Simulation summary

| formula | symmetry | case | functional | remark | result |
|---|---|---|---|---|---|
| NbIrPb | F-43m, cubic | - | PBEsol | - | polycrystalline longitudinal elastic wave velocity v_l 4.348 km s⁻¹; S-wave velocity of the polycrystalline material 2.095 km s⁻¹; elastic Debye temperature θ_D 256.6 K |
| HfGe2 | P6_222, hexagonal | (0001) face, thickness t = 21.0 Å | PET-OMAD-S (machine-learned potential) | - | surface energy per unit area 1.6 J/m^2 |
| Ni4AuGa3 | P4/mmm, tetragonal | neutral vacant Ni site (VNi), pure-element reservoirs, 32-atom supercell | r2SCAN+rVV10 | - | energy of formation 0.4 eV |
| TiTaMoCo | F-43m, cubic | (1 1 0) face, thickness t = 8.7 Å | PBEsol | - | surface energy per unit area 2.7 J/m^2 |
| Sr2TaNbN2O4 | I4 | - | MACE-MPA-0+D3(BJ) (machine-learned potential) | - | Voigt–Reuss–Hill shear modulus 93.18 GPa; E_Hill 233.6 GPa; ω_max(Γ) of the simulation cell 904.6 cm^-1; mixing energy relative to SrNbNO2 and SrTaNO2 in the I4cm structure 2.439 meV atom⁻¹; Poisson's ratio (Hill) 0.253; polycrystalline longitudinal elastic wave velocity v_l 6.469 km s⁻¹ |
| Mg2ZrAg2Ga2 | C2/m, monoclinic | - | vdW-DF3-opt2 | - | density of states within about 0.4 eV of the Fermi energy 0.454 states/eV per atom |
| Ti2Ir2Sn | P4/mbm | neutral Ti vacancy, 30-atom cell | r²SCAN | - | density of states within about 0.4 eV of the Fermi energy 0.526 states/eV per atom |
| ilmenite-type ZnTiO3 | - | Re replacing Ti (ReTi), on 1 of 8 sublattice sites | HSE06 | doubtful: differences from other cells or methods may come from unequal k-meshes, smearings or other settings | largest single-site spin moment (m_max) 1.703 μB |
| ordered Ge0.5Si0.5O2 | I4_1md, tetragonal | neutral Si-on-Ge antisite (SiGe), 48 atoms per supercell | r²SCAN | - | theoretical largest energy gap near the Fermi level 4.045 eV; theoretical HOMO-LUMO energy gap ΔE_HL 4.045 eV |
| Ru2NiCu5 | P3m1, trigonal | - | r²SCAN | - | density of states within about 0.2 eV of the Fermi energy 0.774 states/eV per atom; Voigt–Reuss–Hill shear modulus 70.47 GPa; E_Hill 189.3 GPa; elastic stiffness c11 318.9 GPa; elastic stiffness c12 184.3 GPa; elastic stiffness c13 120.9 GPa |
| TaTi2O6 | P4_2/mnm, tetragonal | (0 0 1) face, thickness t = 8.9 Å | r²SCAN | - | largest single-site spin moment (m_max) 0.486 μB |
| Y2PtAs2 | - | film, in (11-20) orientation,, thickness ≈ 8 Å, indices referred to the ordered cell, Pd substituted for the outermost Pt | PBEsol | - | VBM depth below vacuum 3.8 eV |